amorphous In-Zn oxide (In:Zn = 1:3), O atom (bonded to 4 Zn; 2.87 Å from the defect) at interstitial H (charge -1; as H on metal; nearest metals Zn at 1.6 Å, In at 1.9 Å, Zn at 2.4 Å, Zn at 3.1 Å and Zn at 3.4 Å) by HSE06 on r2SCAN geometries (remark: such values missed their lab check; a learned potential made the glass; usually not the lowest form at this charge) => ¹⁷O QCC (C_Q) 3.14 MHz
GeTe (space group R3m), polar rhombohedral structure, in compression along [2-1-10], other stresses relaxed by r²SCAN (remark: past the first instability in r2SCAN) => dilatation ΔV/V_0 at an applied compressive strain of 14% 0.4 %, dilatation ΔV/V_0 at an applied compressive strain of 16% -0.5 %, dilatation ΔV/V_0 at an applied compressive strain of 18% -1.7 %, dilatation ΔV/V_0 at an applied compressive strain of 19% -2.4 %, dilatation ΔV/V_0 at an applied compressive strain of 19.5% -3.1 %, dilatation ΔV/V_0 at an applied compressive strain of 20% -4.2 %
(-111) facet of monoclinic HfO2 hydroxylated to 2.3 terminal and 2.3 bridging OH sites per nm², band of the symmetric Hf-O stretch of OH bonded to two Hf (mixed with the bend of OH bonded to two Hf; Hf-O stretch of OH bonded to two Hf; 2 modes per cell) at the reacting site after the step O-H* + HfCl4 → O-HfCl3* + HCl, 1.3 nm² surface cell by r2SCAN+rVV10 (remark: not checked against measurements; the product may have lower forms; less sure, as it couples to atoms that were held) => infrared band strength per cell for out-of-plane polarisation 23 km/mol
cubic NiAl (space group Pm-3m), vacancy-mediated vanadium diffusion, Al-site species + V_Al pair, chemical-potential range cut off by elemental precipitation or spontaneous vacancies, stability against other compounds not imposed by PBEsol on r2SCAN geometries (remark: the same calculation in r2SCAN missed its lab check; diffusion in real samples may be far faster) => activation energy of diffusion with equilibrium vacancies, Ni-rich 3.13 eV, activation energy of diffusion with equilibrium vacancies, Al-rich 4.25 eV
a-InGaZnO4 surface at a coverage of 6.9 OH/nm², band of the antisymmetric Mo-O stretch of O bonded to Mo (one mode per cell) at the reacting site before the step O-MoO2Cl* + H2O → O-MoO2(OH)* + HCl (earlier: MoO2Cl2 binds at O-H and loses Cl as HCl), 1.2 nm² surface cell by GGA-PBEsol (remark: not checked against measurements; one small patch, and a learned potential made the glass) => infrared band strength per cell for out-of-plane polarisation 24 km/mol
gaseous Mo(CO)5(OH2), name: aquapentacarbonylmolybdenum by G0W0@ωB97X-D3(BJ)//ωB97X-D3(BJ) (remark: not checked against measurements) => negative of the energy of occupied level 1 relative to vacuum, counted from the highest, degenerate levels grouped 7.6 eV, negative of the energy of occupied level 2 relative to vacuum, counted from the highest, degenerate levels grouped 8.0 eV, negative of the energy of occupied level 3 relative to vacuum, counted from the highest, degenerate levels grouped 13.5 eV, negative of the energy of occupied level 4 relative to vacuum, counted from the highest, degenerate levels grouped 13.6 eV, negative of the energy of occupied level 5 relative to vacuum, counted from the highest, degenerate levels grouped 14.6 eV, negative of the energy of occupied level 6 relative to vacuum, counted from the highest, degenerate levels grouped 15.0 eV
4H-SiC (space group P63mc), Mg on Si's site next to S on C's site, 4H polytype, charge +1, spin 1/2, on the quasi-cubic site of C and the quasi-cubic site of Si, about C1 symmetry, nucleus: Si with 4 C at 1.85 to 1.89 Å, 1.85 Å from the atom with the most spin by DD-PBE0 on HSE06 geometries => spin density integrated over the atom's Voronoi cell 0.005 electrons
uncoated RuAl(110) substrate, ordered monolayer of the phosphonic acid C11H25O3P (R-PO(OH)2 → RPO3H* + ½ H2, R = undecyl) by rev-vdW-DF2 (remark: this kind of calculation missed its lab check; r2SCAN+rVV10's magnetism here may be an artefact) => packing density with the lower energy per molecule (3.19 vs. 3.99) 3.19 molecules/nm²
tetragonal TiTaN2 (space group I4_1/amd), vacancy-mediated cadmium diffusion, ordered alloy, substitutional on the N site, paired with a N vacancy by optB86b-vdW on r2SCAN geometries (remark: not checked against measurements; activation energies built on it missed their lab check) => migration energy along [010] 2.64 eV, upper bound on the barrier to 3D long-range migration, E_m 2.71 eV, energy of the highest solute–vacancy exchange transition state above the lowest-energy solute–vacancy pair 1.73 eV
hydroxylated m-ZrO2(001) with 7.5 bridging OH per nm², reaction O-TiCl3* + H2O → O-TiCl2(OH)* + HCl (co-reactant's ligand exchange; following O-H* + TiCl4 → O-TiCl3* + HCl; the grafted Ti is bonded to two O and one OH of the surface), cell area 1.07 nm² by RPBE//r2SCAN+rVV10 (remark: not checked against measurements) => adsorption energy E_ads of the reactant (negative = exothermic) -0.49 eV, reaction energy with reactants and products at infinite separation 0.52 eV, reaction energy from separated reactants to separated products at the most favorable site found -0.03 eV, pre-desorption reaction energy E_rxn (vs. separated reactants) 0.54 eV, desorption energy E_des of the gaseous product -0.02 eV
H-terminated Si(110) (one H per surface Si atom), etch step (*Si)(*SiH)2SiF + HF(g) + NH3(g) → (*SiH)2SiF2 + *SiH + NH3(g) (HF breaking the Si-Si back bond, with NH3 as the proton's relay), cell area 1.25 nm² by r2SCAN+rVV10 (remark: not checked against measurements) => E_coads (both molecules before reaction, negative when bound) -0.99 eV, ΔE_rxn with reactants and products at infinite separation -1.01 eV, energy change on forming the adsorbed products from the separated reactants -1.20 eV, desorption energy of the gas-phase product 0.19 eV
CH3O-precovered (7.8 nm⁻²), Si-terminated NbSi2(10-12) with adsorbed SiH4, supercell area of 1.53 nm² by RPBE//rev-vdW-DF2 (remark: the same calculation in rev-vdW-DF2 missed its lab check on clean surfaces; the surface itself rearranges; an adsorbed state may be short-lived; it may split as it lands) => adsorption energy E_ads (negative = bound) 0.09 eV
non-crystalline In–Ga–Zn oxide with [In]:[Ga]:[Zn] = 10:1:1, O atom (bonded to 4 In; 3.57 Å from the defect) at an O vacancy holding one H (charge +1; as H on metal; the missing O was bonded to 4 In; nearest metals In at 2.0 Å, In at 2.5 Å, In at 2.6 Å, In at 3.4 Å and In at 4.2 Å) by r²SCAN (remark: not checked against measurements; a learned potential made the glass; without the cell's charged background, about 0.2 eV higher per unit of positive charge; with the core hole its sign may differ) => initial-state O 1s binding energy relative to the average for oxygen in the defect-free film 0.53 eV, O 1s BE shift (initial state only, same atom, defective minus pristine) 0.05 eV
amorphous InGaO_x (In/Ga = 2/1), O atom (bonded to 4 In at 2.09 to 2.30 Å), defect-free, melt-quenched sample 6 by r2SCAN with semicore states (remark: such values missed their lab check; a learned potential made the glass) => ¹⁷O QCC (C_Q) 3.03 MHz
a-TiO2(001) (a = anatase), initially bare, with 3.1 O per nm² each replaced by 2 Br, reaction O(surface) + 2 HBr(g) → 2 Br(surface) + H2O(g), 1.28 nm² supercell by rev-vdW-DF2//r2SCAN+rVV10 (remark: not checked against measurements; a rebuilt layer, which a real surface needn't reach; the starting surface has a lower form) => mean differential reaction energy over the coverage step from 1.6 per nm² to this coverage -0.84 eV
clean Co(0001), N atom (bonded to 3 C, and to Co of the surface) of intact adsorbed NEt3, adsorbed at a surface density of 1.19 × 10¹⁴ per cm² by r2SCAN ΔSCF on r2SCAN+rVV10 geometries (remark: its lab check passed, but had no case like this; the hole is probably overscreened in this small cell) => N 1s core-level binding energy relative to E_F (calibrated against one experimental peak) 399.61 eV
chlorinated α-Al2O3(0001), with 5.1 terminal Cl and 5.1 bridging OH per nm², reaction O-H* + SiH(NMe2)3 → O-SiH(NMe2)2* + HNMe2 (first ligand exchange), 1.37 nm² supercell by ωB97M-V//r2SCAN+rVV10 (remark: r2SCAN+rVV10 missed its lab check on barriers; the path ends above the lowest product, and the step's own rise may be far lower) => overall barrier height, largest energy difference between any state and a later, higher one, counting desorption 2.88 eV
bare TiN(100) slab, one impact of a neutral 5 eV F atom, incidence angle 0°, b = 1.08 Å from the topmost N and b = 1.12 Å from Ti 0.2 Å below the top, T_slab = 0 K, depth below the uppermost host atom, negative above by r2SCAN molecular dynamics (remark: the total energy wasn't well conserved; one trajectory, not a mean) => projectile kinetic energy at 50.8 fs 3.04 eV, projectile kinetic energy at 62 fs 3.22 eV, projectile kinetic energy at 86.3 fs 2.12 eV, projectile kinetic energy at 122.5 fs 0.76 eV, projectile kinetic energy at 228.9 fs 0.15 eV, projectile kinetic energy at 304.7 fs 0.52 eV
zinc-blende GaAs (space group F-43m), As on Ga's site next to Si on Ga's site, charge +1 by r²SCAN (remark: such values missed their lab check; one k-point can split like atoms by about 0.3 eV) => initial-state chemical shift of the arsenic 3d binding energy for one atom 4.5 Å from the centre of the defect, referenced to the perfect lattice 0.24 eV
non-crystalline In–Ga–Zn oxide with [In]:[Ga]:[Zn] = 4:1:1, O atom (bonded to 4 In; 3.07 Å from the defect) at an O vacancy with one H 4.2 Å away (charge -1; as H on metal; the missing O was bonded to 1 In and 2 Ga; the metals nearest to the vacant site are Zn at 1.7 Å, In at 1.8 Å, In at 2.3 Å, In at 2.4 Å and Ga at 3.5 Å) by r²SCAN (remark: not checked against measurements; a learned potential made the glass; metals trap two of the electrons, and in HSE06 such forms are almost never as stable as charge +1; without the cell's charged background, about 0.2 eV higher per unit of positive charge; with the core hole its sign may differ) => initial-state O 1s binding energy relative to the average for oxygen in the defect-free film 0.32 eV, O 1s BE shift (initial state only, same atom, defective minus pristine) -0.12 eV
perovskite SrHfO3 with 1 Zn substituting for Hf and 1 O vacancy per 8 formula units, lowest-energy configuration found, zero stress, space group P1, pseudocubic axes with a ≤ b ≤ c by r2SCAN+rVV10 (remark: not checked against measurements) => lattice parameter along the a axis 4.058 Å, b-axis lattice constant 4.065 Å, lattice constant c 4.072 Å, V per formula unit 67.17 Å^3, average cation–anion–cation bond angle between linked octahedra 158.3 deg, maximum deviation from 90° of the angles between lattice vectors 0.1 deg
amorphous GaZnO_x (Ga/Zn = 1/2), O atom (bonded to 1 Ga and 3 Zn; 2.73 Å from the defect) at interstitial H (charge +1; as a hydroxyl; nearest metals Ga at 2.4 Å, Zn at 2.5 Å, Zn at 2.6 Å, Zn at 2.8 Å and Ga at 2.9 Å) by r²SCAN (remark: not checked against measurements; a learned potential made the glass; includes a lasting rearrangement of the glass; without the cell's charged background, about 0.2 eV higher per unit of positive charge; with the core hole its sign may differ) => initial-state O 1s binding energy relative to the average for oxygen in the defect-free film 0.11 eV, O 1s BE shift (initial state only, same atom, defective minus pristine) -0.08 eV
interstitial C near SiO2 on the (0001)/(000-1) faces of 4H-SiC, model 3, 0.9 Å into the amorphous SiO2 from interface 1, the Si face, (0001), of 4H-SiC against SiO2, bonded to 1 C + 1 H at charge +2, bonded to 1 C + 1 H + 1 Si at charge -2 by HISS (remark: one site in one model; shallow levels aren't counted; the defect moves or rebonds away from this site) => stable charge state at the VBM of 4H-SiC 2 e, q(E_F = E_C), 4H-SiC 0.00 e
the aqueous cleavage of the Si-O bond of Si(OH)2-O in the ring Si(OH)2O(SiH2O)4 (a cluster model of SiO2) by water (helped by NH3), 3 further explicit waters, etchant at 1 mol/L, associative path by ωB97M-V/SMD//B3LYP-D4 (remark: this method missed its lab check) => Gibbs free energy barrier at 25 °C (largest rise from the reactants or any preceding minimum) 55.6 kJ/mol, log10 of the per-bond transition state theory rate in s⁻¹ at 25 °C in 1 M etchant 3.1, log10 k_Eyring (second order, per bond, k in L mol⁻¹ s⁻¹, dilute limit, 25 °C) 3.1